DFT results

The etch step (*Si)2(*SiBr)SiBr + HCl(g) → (*Si)2SiBrCl + *SiHBr (HCl breaking the Si-Si dimer bond) on Si(100)-(2×1):Br with one Br per dimer atom (1.18 nm² cell) was studied in rev-vdW-DF2//r2SCAN+rVV10 (remark: r2SCAN+rVV10 missed its lab check on barriers), where its activation barrier (from the adsorbed state) equals 1.89 eV, its transition-state energy (relative to the separated reactants) equals 1.71 eV, its reverse barrier equals 1.31 eV and its overall barrier (largest rise from any state to a later one) equals 1.89 eV.
Within HSE06-D3(BJ)//r2SCAN+rVV10, the etch step (*O)3Si(OH) + FNO(g) → (*O)3SiF + OH(NO)(g) (FNO replacing OH) on OH-terminated a-SiO2, 4.1 OH/nm² (at a site where one Si atom starts bonded to O at 1.59, O at 1.61, O at 1.64, O at 1.65 Å, 1.45 nm² cell) (remark: r2SCAN+rVV10 missed its lab check on barriers; a lower path may exist; one patch of a glass that a learned potential made; one site of one small amorphous model; the saddle may be that of another motion; the surface is metastable, as it has a lower form) is found to have an activation barrier (from the adsorbed state) of 0.77 eV, a transition-state energy (relative to the separated reactants) of 0.37 eV, a reverse barrier (from the adsorbed products) of 1.12 eV and an overall barrier (largest rise from any state to a later one, desorption included) of 0.82 eV.
The etch step (*Ge)(*Si)SiF2 + HF(g) + H2O(g) → (*Si)SiF3 + *GeH + H2O(g) (HF breaking the Si-Ge back bond, with H2O as the proton's relay; once the site has reacted with 1 HF) on Si0.5Ge0.5(100)-(2×1), with one H on each dimer atom (at a site where one Si atom starts bonded to F at 1.60, F at 1.60, Si at 2.35, Ge at 2.38 Å, 1.22 nm² cell) was studied in r2SCAN+rVV10 (remark: this method missed its lab check on barriers; a lower path may exist; one random arrangement of the alloy), where its activation barrier (from the adsorbed state) equals 1.06 eV, its transition-state energy (relative to the separated reactants) equals 0.21 eV and its reverse barrier (from the adsorbed products) equals 1.40 eV.
Within rev-vdW-DF2//r2SCAN+rVV10, the reaction NH2* + Hacac → acac* + NH3 (Hacac = acetylacetone (enol)) on amorphous Si3N4 with 4.3 NH2 and 4.3 NH per nm² (1.16 nm² cell) (remark: r2SCAN+rVV10 missed its lab check on barriers; a higher saddle may lie on the way; its edge-sharing tetrahedra may be unusually reactive; one patch of a glass that a learned potential made; the slab has a lower form) is found to have an activation barrier (from the adsorbed state) of 0.82 eV and a transition-state energy (relative to the separated reactants) of 0.15 eV.